Simulation summary

Compound; Space group; Case; Theory; Result
trigonal ordered Hg0.5Zn0.5S0.5Se0.5; P3m1, #156; (0001) plane strained biaxially by -1.5%; SevenNet-0 (machine-learned potential); "strain energy 2.879 meV atom⁻¹; avg. in-plane stress (+ = tension) -1.243 GPa"
MnNiP2S6; -; nanosheet, uniaxial strain of +2% parallel to the shortest primitive vector, no Poisson relaxation; SevenNet-l3i5 (machine-learned potential); "strain energy 1.944 meV atom⁻¹; uniaxial stress (tension positive) 1.001 N/m"
tetragonal ordered Sc0.25Ga0.25Al0.5N; P-42m, #111; (001) plane strained biaxially by -0.8%; DFT (PBE); "strain energy 1.037 meV atom⁻¹; avg. in-plane stress (+ = tension) -1.658 GPa"
rock salt HfC; -; (110) plane strained biaxially by -1.5%; MACE-MPA-0 (machine-learned potential); "strain energy 11.54 meV atom⁻¹; avg. in-plane stress (+ = tension) -10.02 GPa"
orthorhombic ZrNiSi2; Pmn2_1, #31; (001) plane strained biaxially by +1.6%; MACE-MPA-0 (machine-learned potential); "strain energy 5.752 meV atom⁻¹; avg. in-plane stress (+ = tension) 3.984 GPa"
orthorhombic ordered Ta0.5Nb0.5As0.5P0.5; Imm2, #44; under biaxial strain of -3% in the (001) plane, other dimensions fixed; MACE-MPA-0 (machine-learned potential); "strain energy 55.29 meV atom⁻¹; avg. in-plane stress (+ = tension) -19.80 GPa"
trigonal Zn3In2S6; P3m1, #156; +2.25% uniaxial strain parallel to [1-100]; r2SCAN+D3(BJ); "strain energy 2.771 meV atom⁻¹; uniaxial stress σ (positive in tension) 1.853 GPa"
tetragonal NbAs; I4_1md, #109; under biaxial strain of +2% in the (110) plane, other dimensions fixed; DFT-LDA; "strain energy 18.21 meV atom⁻¹; avg. in-plane stress (+ = tension) 8.114 GPa"